DFT results

When a (001) thin film of sodium antimony disulfide (about 11 Å thick, with Li for the outermost Na) is calculated with optB86b-vdW, the CBM depth below vacuum is 4.56 eV.

When a neutral missing manganese atom (site 1 of 2) in Mn3Rb2Se4 [Ibam, No. 72] (36-atom cell) is calculated with r2SCAN meta-GGA (remark: not the ground state), the total magnetic moment per cell is 53 μB and the maximum local spin moment is 4.462 μB.